Computed values

Crystal  Space group  System  expt.  Theory  Remark  Intrinsic resistivity at 300 K [micro-ohm cm]
HfVInC  P-3m1, #164  -  -  r2SCAN  -  48.0
SrNiCuSi  P6₃mc, #186  -  -  PBEsol  -  12.4
PdGaAl  F-43m, #216  -  -  PBEsol  doubtful: two programs disagree under PBEsol  8.0
BaLaZn₄  P6/mmm, #191  -  -  PBEsol  doubtful  108.6
PtPd₃Ge₂Si₂  Amm2, #38  -  -  PBEsol  -  11.6
trigonal BaSi₂  P-3m1, #164  (11-20) biaxial strain, ε = -1.5%  -  PBEsol  -  26.5
CaNiCuSi₂  I-4m2, #119  -  -  r2SCAN  -  12.9
WTiSi₂  P4mm, #99  -  -  r2SCAN  -  15.1
Ru2TiMoSi4  Pm  -  -  PBEsol  doubtful  156.7
ZrTa₂MoB₄  Pmm2, #25  -  -  PBEsol  -  21.3
TaSnSe₂  P-6m2, #187  -  -  PBEsol  -  42.0
Ag  -  (111) biaxial strain, ε = +1.5%  unstrained Ag (Fm-3m): resistivity 1.59 μΩ cm (DC)  PBEsol  -  1.8
TiAl₂  P2₁/m, #11  -  -  r2SCAN  -  33.8
Ta₃ZrN₄  P-6m2, #187  fixed Ta₃NbN₄ cell  -  r2SCAN  -  25.5
TaNbCo₆  Fm-3m, #225  (110) biaxial strain, ε = +3%  -  PBEsol  -  14.9
TaTiMo₂P₄  Pmm2, #25  -  -  r2SCAN  -  26.0
YHfNi₄Ga₂  P-6m2, #187  -  -  PBEsol  -  22.0
TaRhCu₄  F-43m, #216  -  -  r2SCAN  -  22.8
Zr₂TiZn  P4₂/mmc, #131  -  -  PBEsol  -  44.9
Nb₄WMo  P-3m1, #164  -  -  r2SCAN  -  11.2
Sc₃CoAl₃Sn₂  P-62m, #189  -  -  PBEsol  -  26.6
Ta₃NbW₂C₃  P3m1, #156  -  -  PBEsol  -  20.0
Nb₂NiSi₂  P4/mbm, #127  -  -  r2SCAN  -  47.4
Ca4PdZn  P4/mmm  -  -  r2SCAN  -  15.8
BaInGe  P3m1, #156  -  -  PBEsol  -  88.5
MgHfCu2  P4/mmm  -  -  PBEsol  -  22.0
BaCuInSn2  Imm2  -  -  r2SCAN  -  27.2
WPtNi₂  I-4m2, #119  -  -  PBEsol  -  25.0
Y₃Ga  P4/mmm, #123  -  -  PBEsol  -  64.7
MgAgSn  F-43m, #216  -  -  PBEsol  -  7.3
TaMo₂  P4/mmm, #123  -  -  r2SCAN  -  4.7
Ba₂Sr₂Ag  P4/mmm, #123  fixed Ba₂Sr₂Cu cell  -  r2SCAN  -  60.7